Computed values

1. tetragonal Tl5Te3 (No. 140), -1% biaxial strain in the (100) plane: rev-vdW-DF2 calculated band-gap energy 0.00 eV [lab value: unstrained Tl5Te3 (body-centered tetragonal, I4/mcm): band gap = 0 eV (a metal, no gap)]